wurtzite AlN(0001) sandwiched between short-circuited B-terminated ZrB2(0001) electrodes, 8 cation planes thick, AlB2-type ZrB2 strained to fit the film, abrupt single-domain model, at the interface that the polarization points toward; r²SCAN+rVV10 (remark: not checked against measurements); interfacial Al–B contact density (Al in the film, B in the electrode): 12.0 per nm²; minimum distance between Al in the film and B in the electrode: 2.22 Å; average length of interfacial contacts between Al atoms of the film and B atoms of the electrode: 2.22 Å